Calculations on Re on Si's site in alpha-quartz SiO2 [P3221] (with the pure elements as reservoirs) with HSE06 (remark: a hybrid suits this metal reservoir poorly; not checked against measurements) yield a formation energy in the -2 charge state with the Fermi level at the valence band maximum of 20.14 eV and a formation energy in the -3 charge state with the Fermi level at the valence band maximum of 27.83 eV. Calculations on the SiH2 adsorption complex on clean Mo(110) (coverage 0.89 per nm², reacted: split into SiH (on Mo) and H (on Mo), 1 Si-H bond opened) with rev-vdW-DF2 (remark: the same calculation in r2SCAN+rVV10 missed its lab check; other products may be lower) yield a reactive adsorption energy relative to the gas-phase molecule (negative = exothermic) of -4.53 eV.